compound, symmetry, case, functional, remark, result
monoclinic hafnium oxide, -, "vacant O site (Va_O), O site with Hf coordination number 3 and average bond distance 2.08 Å, supercell moment 1 μB for charge +1, 0 μB for charge 0, metastable atomic arrangement for charge 0", DFT (r2SCAN), "such barriers missed their lab check, and real ones can be far lower", "classical e⁻ capture barrier (CCD curve crossing, q_initial = +1) 0.03 eV; ΔEb for e⁻ capture (Marcus), initial charge state +1 0.02 eV"
diamond cubic silicon, Fd-3m, "Te–Au defect pair (Te_Si–Au_Si), total magnetization (μB): 2 for q = +1, 1 for q = 0", DD-r2SCAN, "the spin is unsure; from an extrapolated curve; such barriers missed their lab check, and real ones can be far lower", "classical e⁻ capture barrier (CCD curve crossing, q_initial = +1) 0.53 eV; classical barrier to hole trapping by the defect in charge state 0, from configuration-coordinate curves 0.20 eV"